PBE+D3(BJ) predicts that Hf1 Se2 [P6₃/mmc] has an E_form of -1.16 eV per atom. DFT (PBE) gives K3 Nb2 O9 Ta1 [Cm] (remark: doubtful: it includes the strain energy of another functional's geometry) an E_form of -2.57 eV per atom.